Computed values

[transition-state theory on optB88-vdW//r²SCAN+rVV10] amorphous HfO2 with 6.7 OH/nm², reaction C5H10F3OSi* + H* → C5H11F3OSi at a full inhibitor layer of (dimethylamino)dimethyl(3,3,3-trifluoropropyl)silane (bound by SiMe2(C2H4CF3)(NMe2) + H* → SiC5H10F3* + C2H7N; 1.7 per nm²), in-plane cell area 1.19 nm² (remark: r2SCAN+rVV10 missed its lab check on layers' densities and losses; one patch of a glass that a learned potential made): Arrhenius Ea of the forward reaction at 250 °C = 0.67 eV, log10 of the forward rate constant in s⁻¹ at 250 °C = 6.3, Arrhenius activation energy of the gaseous product's desorption step, 250 °C = 1.62 eV, base-10 logarithm of the product desorption rate constant in s⁻¹ at 250 °C = 3.9